Fr2CuAgO4 in Amm2, +2% uniaxial strain along [100] by DFT-r2SCAN (remark: without LO-TO splitting) → maximum zone-center phonon frequency (no LO-TO splitting) 623 cm^-1
Cu2HgZrSe2Te2 in Fmm2, (100) plane strained biaxially by +1% by DFT (LDA) → V/N 26 Å³/atom
Lu5ScBi3Te3 in Cm by DFT-HSE06 → ΔHf -1.1 eV atom⁻¹
Ge3S5Se in Cm, (001) plane strained biaxially by +3% by vdW-DF3-opt2 → theoretical direct gap Eg,dir 0.189 eV